First-principles data

At the DFT-r2SCAN level, the (101) surface of LiZnBeAlS4 (I-4) (remark: may be polar) shows a surface energy of 0.93 J/m2.